Computed values

| crystal | symmetry | method | energy of a P4/nmm polymorph relative to this structure [eV atom⁻¹] |
|---|---|---|---|
| γ-copper(I) bromide | F-43m | rev-vdW-DF2 | 0.008 |